Calculated properties

With r2SCAN on r2SCAN+rVV10 geometries, we obtain for intact adsorbed Zr(NMe2)4 on amorphous SiO2 with 4.1 OH per nm² (coverage 0.69 per nm²) (remark: one small patch, and a learned potential made the glass; the surface is metastable, as it has a lower form; at best metastable, as a reacted form is lower) an adsorption-induced vacuum level shift ΔE_vac (relative to the surface without adsorbate) of -0.53 eV.